First-principles data

compound & symmetry & theory & ΔH$_f$ [eV per atom] \\
\hline
KSnAs & P6$_3$mc & DFT (PBE) & -0.39 \\